Calculated properties

With PBEsol, we obtain for Ti2CrN3 [Immm] (-0.8% biaxial strain in the (001) plane) a total magnetic moment per atom of 0.32 μB per atom.
Calculations on a sheet of VMoO5 with r²SCAN (remark: doubtful) yield a total magnetic moment per atom of 0.14 μB per atom.